DFT results

SnSe2, sheet by DFT (LDA) → E$_{vac}$ − E$_{CBM}$ 5.60 eV
Mo$_3$IrO$_8$ [P2/m, monoclinic] by DFT-PBEsol (remark: doubtful: two programs disagree under PBEsol) → density of states within about 0.4 eV of the Fermi energy 0.496 states/eV per atom, spin polarisation near the Fermi level 49.74 %, maximum local spin moment 1.667 μ_B
In$_2$Ga$_2$As$_3$Sb [R3m, rhombohedral], Si incorporated on the Ga sublattice (Si$_\text{Ga}$) (site 2 of 2), 1 out of 8 by MACE-MPA-0 (machine-learned potential) → substitution energy 1.08 eV
FeCo$_3$B$_2$ [Fmm2, orthorhombic], Mn incorporated on the Fe sublattice (Mn$_\text{Fe}$), 1 out of 6 by DFT-PBE → cell length a 4.217 Å, unit-cell edge length b 7.156 Å, lattice parameter c 7.022 Å, average distance from the dopant site to its 15 nearest neighbors 2.481 Å, relative change in mean atomic volume 0.164 %
HgZn$_2$Te$_3$ [P3m1, trigonal] by DFT-PBEsol → E$_f$ -0.29 eV per atom
TiWN [P3m1, trigonal] by DFT-PBEsol → density of states within about 0.4 eV of the Fermi energy 0.430 states/eV per atom
cadmium(II) telluride (CdTe), (110) facet, t$_{film}$ = 11.3 Å by revPBE+D3 (remark: doubtful: it includes the strain energy of another functional's geometry) → surface energy σ 0.42 J m⁻²
HfPtGe$_2$ [Pmn2$_1$, orthorhombic], (100) facet, t$_{film}$ = 7.6 Å by DFT (r2SCAN) (remark: doubtful: it includes the strain energy of another functional's geometry) → surface energy σ 1.48 J m⁻²
Ga$_5$PAs$_4$ [R3m, rhombohedral], (11$\bar{2}$0) facet, t$_{film}$ = 6.0 Å by DFT (LDA) (remark: doubtful: it includes the strain energy of another functional's geometry) → surface energy σ 0.87 J m⁻²
Ge$_2$STe [Cm, monoclinic] by HSE06@PBE → calculated direct band gap 1.080 eV
WMo$_3$TeS$_4$Se$_3$ [Pm, monoclinic] by r2SCAN+rVV10 → calculated E$_g$ 0.91 eV
TaVP2 [Imm2] by DFT-PBEsol → cell length a 3.208 Å, unit-cell edge length b 3.268 Å, lattice parameter c 10.92 Å, ρ 8.526 g cm⁻³, avg. NN distance r$_{NN}$ 2.423 Å, shortest interatomic contact 2.383 Å
cristobalite-like germanium(IV) selenide [I$\bar{4}$2d, tetragonal], (110) facet, t$_{film}$ = 14.3 Å by DFT-PBE → E$_{vac}$ − E$_{CBM}$ 4.55 eV
CrB-type ZrNi, (001) facet, t$_{film}$ = 12.2 Å by DFT (r2SCAN) → work function φ 3.88 eV
L12 NiAu$_3$, (111) facet, t$_{film}$ = 6.8 Å by DFT-PBE → work function φ 5.31 eV
CoPtAuCu [Pmm2, orthorhombic], (110) facet, t$_{film}$ = 4.4 Å by DFT-PBE → work function φ 5.11 eV
ZnCd$_3$S$_2$Se$_2$ [Fmm2, orthorhombic] by Stillinger-Weber (force field) → V/N 24.9 Å3/atom
MoSSe, two-dimensional crystal by HSE06@PBE → E$_{vac}$ − E$_{CBM}$ 3.73 eV
Pb2SnSeTe2 [P-3m1], (10-10) surface, 11.8 Å film by DFT-PBE → avg. NN distance r$_{NN}$ 3.015 Å, film thickness measured between the outermost atomic centers 10.58 Å, shortest interatomic contact 2.898 Å
M'-YTaO4 [P2/c], N substituting for O (3-fold site), 12.5% N by AM05 → total spin magnetic moment of the cell 1 μ_B, maximum local spin moment 0.544 μ_B
tetragonal chalcocite (cuprous sulfide), (001) facet, t$_{film}$ = 10.4 Å by DFT-PBEsol → calculated E$_g$ 1.03 eV; vs observed: bulk Cu2S (phase not stated): band gap = 1.2 eV (0 K)
Cs2Mg2Br2ClI3 [Pm] by DFT-PBEsol → E$_f$ -1.67 eV per atom
Mg$_2$CdZnO$_4$ [Amm2, orthorhombic] by DFT-PBE (remark: without LO-TO splitting) → top zone-centre optical mode 569 cm-1
CdZn4S3Te2 [R3m] by DFT-PBE → E$_f$ -0.58 eV per atom